First-principles data

DFT-PBEsol gives AlHf2 (space group I4/mcm) a mean atomic volume of 19.8 Å3/atom.